crystal  case  functional  remark  result
pristine monoclinic ZrO$_{2}$($\bar{1}$11)  surface Zr atom (bonded to 6 O, and to Cl of the adsorbate; 1.3 Å below the adsorbate-free surface's top heavy atom; one of 4 alike) beside reacted SiHCl3 (split into Cl2HSi (on O and Zr) and Cl (on Zr)), adsorbed at a surface density of 0.75 × 10¹⁴ per cm²  PBEsol ΔSCF on r2SCAN+rVV10 geometries  its lab check passed, but had no case like this; other products may be lower; less sure for a transition metal in a compound  core-level Zr 3d5/2 binding-energy shift (relative to the substrate's own line) 0.07 eV
amorphous SiO2 with 4.1 Si-CH3 per nm²  Zr atom (in a molecule with no bond to the surface; bonded to 4 N) of intact adsorbed Zr(NEtMe)4, coverage 0.69 per nm²  r2SCAN ΔSCF on r2SCAN+rVV10 geometries  not checked against measurements; one small patch, and a learned potential made the glass; less sure for a transition metal in a compound  core-level Zr 3d5/2 binding-energy shift (relative to Zr bonded to 4 N in gaseous Zr(NEtMe)4) -0.64 eV; initial-state part of the Zr 3d5/2 shift (relative to Zr bonded to 4 N in gaseous Zr(NEtMe)4) -0.08 eV; final-state (screening) part of the Zr 3d5/2 shift (relative to Zr bonded to 4 N in gaseous Zr(NEtMe)4) -0.56 eV